Formula, Theory, Remark, Thermochemical threshold at 0 K [eV]
gas-phase DEA channel Ta(SiCl3)Cl4 + e⁻ → TaCl4⁻ + SiCl3, PBE0-D3(BJ)//ωB97X-D3(BJ), not checked against measurements; a ground state's spin is unsure, 0.15